Compound & Space group & Case & Theory & Remark & Result & observed \\
\hline
Ti$_2$AlGaO$_6$ (titanium aluminum gallium oxide) & R3 & - & PBE & - & N(E) within ~0.4 eV of E$_F$ 0.503 states/eV per atom; DOS spin polarization near E$_F$ 98.20 %; largest local magnetic moment (spin contribution) 1.119 μ_B & - \\
In2GaP3 & Cmc21 & - & LDA & - & hole conductivity effective mass (directional harmonic mean) 0.175 mₑ; G$_H$ 39.48 GPa; isotropic Young's modulus in the Voigt–Reuss–Hill (VRH) scheme 101.1 GPa; highest Gamma-point phonon wavenumber of the calculated cell 368.5 cm-1; enthalpy of mixing ΔH$_{mix}$ from the P63mc end members GaP and InP 5.727 meV atom⁻¹; isotropic Poisson ratio (VRH) 0.280 & - \\
ordered In$_{0.5}$Ga$_{0.5}$Se & R3m & sheet, number of layers: 3 & PBE+D3(BJ) & - & mean NN distance 2.571 Å; thickness excluding van der Waals radii 21.38 Å; average layer-to-layer distance 8.131 Å & - \\
ZrTi3Pd4Sn4 & P-43m & - & PBEsol & - & hole conductivity effective mass (directional harmonic mean) 0.844 mₑ; G$_H$ 54.85 GPa; isotropic Young's modulus in the Voigt–Reuss–Hill (VRH) scheme 144.6 GPa; highest Gamma-point phonon wavenumber of the calculated cell 236.1 cm-1; enthalpy of mixing ΔH$_{mix}$ from the F$\bar{4}$3m end members TiPdSn and ZrPdSn 9.967 meV atom⁻¹; isotropic Poisson ratio (VRH) 0.318 & - \\
anti-CdI2-type silver subfluoride & - & (10$\bar{1}$0) facet, 7.6 Å thick & PBE & - & specific surface energy 0.7 J/m^2 & - \\
gallium selenide (GaSe) & P6$_3$/mmc & (11$\bar{2}$0) facet, 13.4 Å thick & r2SCAN & doubtful: it includes the strain energy of another functional's geometry & specific surface energy 0.3 J/m^2 & - \\
ZnGeAsP & I2$_1$2$_1$2$_1$ & - & SevenNet-l3i5 (machine-learned potential) & - & enthalpy of mixing ΔH$_{mix}$ from the I$\bar{4}$2d end members ZnGeP$_2$ and ZnGeAs$_2$ -2.655 meV atom⁻¹ & - \\
RhMnS$_4$ (rhodium manganese sulfide) & P2$_1$/c & (010) facet, 11.0 Å thick & vdW-DF-C09 & doubtful & E$_{vac}$ − E$_{CBM}$ 4.8 eV & - \\
MoSi2-type FeAl2 & I4/mmm & (110) surface, 6.3 Å film & PBEsol & doubtful & specific surface energy 2.1 J/m^2 & - \\
tetragonal Zr$_2$Fe & - & manganese atom occupying an iron lattice site (Mn$_{\mathrm{Fe}}$), dopant: Mn, 12.5% & r2SCAN & - & N(E) within ~0.4 eV of E$_F$ 1.015 states/eV per atom & - \\
bismuth telluride (Bi$_2$Te$_3$) & - & neutral bismuth vacancy defect (Vac$_{\mathrm{Bi}}$) in a sheet, supercell of 35 atoms & PBE & doubtful & work function Φ 5.2 eV & - \\
IrRh$_2$Sn intermetallic & I4/mmm & (100) facet, 5.9 Å thick & PBE & doubtful: it includes the strain energy of another functional's geometry & specific surface energy 1.7 J/m^2 & - \\
copper (Cu) & - & - & MEAM (force field) & - & B$_0$ 142 GPa & bulk modulus = 140 GPa (fcc) \\
sodium zinc antimonide (NaZnSb) & P4/nmm & (100) facet, 6.6 Å thick & LDA & - & calculated electronic band gap 0.0 eV & - \\
B20 manganese monosilicide & P2$_1$3 & (001) facet, 8.9 Å thick & r2SCAN & - & total magnetic moment per atom 1.0 Bohr magnetons per atom & - \\
Ag2Cd & Immm & (100) surface, 9.1 Å film & vdW-DF-cx & doubtful: it includes the strain energy of another functional's geometry & specific surface energy 1.2 J/m^2 & - \\